Simulation summary

Crystal  Symmetry  Functional  Density [g/cm³]  Energy above competing phases [meV/atom]  Cohesive energy [eV/atom]  States at Fermi level [per eV per atom]
orthorhombic Y₃C₄S  No. 71  DFT-r2SCAN  4.53  60  6.59  0.31
tetragonal Tl₃U₄O₁₂  No. 123  DFT-r2SCAN  9.27  26  6.13  0.71